Task: estimate the DFT-PBEsol result for tetragonal Tc-Cu-In compound Tc₂CuIn₈ in P4/mmm, tetragonal.
Answer: bulk modulus 91 GPa